Computed values

An O atom (bonded to 2 In and 2 Zn; 3.60 Å from the defect) at interstitial H (charge -1; as a hydroxyl; nearest metals Ga at 2.5 Å, In at 2.6 Å, Zn at 2.6 Å, Zn at 3.0 Å and In at 3.1 Å) in amorphous mixed oxide of indium, gallium and zinc in the atomic proportions 3:2:1 was studied in r2SCAN (remark: such values missed their lab check; a learned potential made the glass; it may ionize in a larger cell; metals trap two of the electrons, and in HSE06 such forms are almost never as stable as charge +1; includes a lasting rearrangement of the glass), where its ¹⁷O NMR quadrupolar coupling parameter C_Q equals -2.67 MHz and its EFG asymmetry parameter η equals 0.41.